Simulation summary

| Formula | System | Method | Remark | Isotropic ¹⁷O hyperfine coupling a [MHz] | Axial ¹⁷O hyperfine coupling b (A∥ = a + 2b) [MHz] | Quadrupole coupling eQVzz/h of ¹⁷O [MHz] | Net spin on the atom (in its Voronoi cell) [electrons] |
|---|---|---|---|---|---|---|---|
| monoclinic HfO2 | substitutional Lu on the Hf site (Lu_Hf), charge +1, spin 1, about C1 symmetry, nucleus: O with 3 Hf at 2.05 to 2.17 Å, 3.86 Å from the atom with the most spin | DD-PBE0 on HSE06 geometries | a lower, rearranged state exists | -8.97 | -11.4 | -2.30 | 0.136 |